First-principles data

Within B3LYP-D4/C-PCM with no outer waters, [Ge(C4H4O6)(OH)2(H2O)](aq) (trigonal bipyramidal, singlet, ligand bound by 1 alcohol O and 1 carboxyl O, protonated at alcohol O and carboxyl O; ligand, in any protonation state: L-tartrate) is found to have a bond length from Ge to the ligand's alcohol O of 1.805 Å, a bond length from Ge to the ligand's carboxyl O of 1.903 Å, a bond length from Ge to hydroxide of 1.776 Å and a bond length from Ge to water of 2.085 Å.